Computed values

Task: estimate the GGA-PBE result for orthorhombic Sr2Ca2Sb2O (space group Imm2, orthorhombic).
Answer: heat of formation -1.7 eV/atom

Q: What does DFT-LDA give for InPO4 (space group Pnma) (+2.4% uniaxial strain along [010], other dimensions held)?
A: The strain energy Es is 3.725 meV atom⁻¹ and the σ (uniaxial, tension positive) is 4.047 GPa.

Task: estimate the r²SCAN result for Pb3HfTi2O9 (space group Pmm2) (remark: doubtful).
Answer: average electron effective mass 1.29 m₀

Task: estimate the PET-OMat-S (machine-learned potential) result for rhombohedral NdAlO3 (space group R-3c, rhombohedral).
Answer: bulk modulus B 186 GPa

Task: estimate the rev-vdW-DF2 result for GaN (space group P63/mmc).
Answer: softest optical mode frequency at q = 0 (negative if unstable) 12.55 cm⁻¹

Q: What does PET-OMat-S (machine-learned potential) give for tetragonal CaGa2Si2 (space group P4mm, tetragonal) (remark: without LO-TO splitting)?
A: The highest phonon wavenumber at q = 0 (without LO–TO splitting) is 312 cm⁻¹.

Q: What does GGA-PBEsol give for trigonal CdZn4S5 (space group P3m1, trigonal)?
A: The a-axis length is 3.839 angstrom, the c is 31.77 angstrom, the crystallographic density Dx is 4.375 g/cc and the mean NN distance is 2.337 angstrom.

Task: estimate the PBE+D3(BJ) result for 1T-TiSe2 (space group P-3m1) (-1% biaxial strain in the (0001) plane).
Answer: strain along the (0001) plane normal 0.551 %

Q: What does r²SCAN give for Lu3InN4 (space group I4/mmm) (remark: without LO-TO splitting)?
A: The highest phonon wavenumber at q = 0 (without LO–TO splitting) is 491 cm⁻¹.

Task: estimate the GGA-PBEsol result for CuPt-type InAlP2.
Answer: a-axis length 4.010 angstrom, c 19.66 angstrom, crystallographic density Dx 3.708 g/cc, mean NN distance 2.408 angstrom, shortest Al–neighbor distance in the first coordination shell 2.355 angstrom and longest Al–X distance (X = first-shell neighbor) 2.421 angstrom

Task: estimate the GGA-PBEsol result for trigonal InGa2N2As (space group P3m1, trigonal).
Answer: crystallographic density Dx 6.112 g/cc, mean NN distance 2.041 angstrom, a-axis length 3.555 angstrom, c 8.867 angstrom and mean N-site bond distance (CN = 4) 2.094 angstrom

Task: estimate the GGA-PBEsol result for MnCoPtPd (space group Pmm2) (-1.5% uniaxial strain along [100]).
Answer: electronic density of states near the Fermi level (within about 0.4 eV) 1.030 states/eV per atom and largest local magnetic moment (spin contribution) 3.535 μB

Experiment gives CdSnAs2 (I-42d) a formation enthalpy of -60.7 kJ/mol.
Task: estimate the r²SCAN result for chalcopyrite CdSnAs2 (space group I-42d, tetragonal) (remark: doubtful: it includes the strain energy of another functional's geometry).
Answer: heat of formation -0.2 eV/atom

Task: estimate the GGA-PBEsol result for orthorhombic ScPb2NbO6 (space group Amm2, orthorhombic) (-2% biaxial strain in the (001) plane) (remark: without LO-TO splitting).
Answer: highest phonon wavenumber at q = 0 (without LO–TO splitting) 777 cm⁻¹

Task: estimate the PET-OMAD-S (machine-learned potential) result for Y2Sc3N5 (space group R-3m).
Answer: V/N 12 Å3/atom

Q: What does GGA-PBE give for trigonal In2AlN3 (space group P-3m1, trigonal) (at 4 GPa)?
A: The V/N is 11 Å3/atom.

Task: estimate the EAM (force field) result for rhombohedral Co2PdNi2 (space group R-3m, rhombohedral).
Answer: V/N 12 Å3/atom

Q: What does mBJ give for Na2CaSe2 (space group Ibam) (remark: doubtful)?
A: The direction-averaged hole mass mh (harmonic mean) is 1.465 m₀.

Task: estimate the GGA-PBE result for monoclinic Ga5AlAs6 (space group Cm, monoclinic) (-0.5% biaxial strain in the (001) plane).
Answer: average electron effective mass 0.03 m₀

Q: What does GGA-PBEsol give for rhombohedral TaMo3 (space group R-3m, rhombohedral)?
A: The heat of formation is -0.1 eV/atom.

Task: estimate the PET-OMAD-S (machine-learned potential) result for tetragonal MgVOs2C4 (space group P4mm, tetragonal).
Answer: V/N 11 Å3/atom

Task: estimate the r2SCAN+rVV10 result for PbWSe4 (space group P2/m) (remark: doubtful: it includes the strain energy of another functional's geometry).
Answer: heat of formation -0.3 eV/atom

Q: What does PBE+D3(BJ) give for TaCl2Br2 (space group Cm) (at 3 GPa)?
A: The computed direct band gap is 0.952 eV.

Q: What does GGA-PBE give for orthorhombic Mg9Tb11Ni4 (space group Cmmm, orthorhombic)?
A: The a-axis length is 14.60 angstrom, the cell length b is 22.09 angstrom and the c is 3.638 angstrom.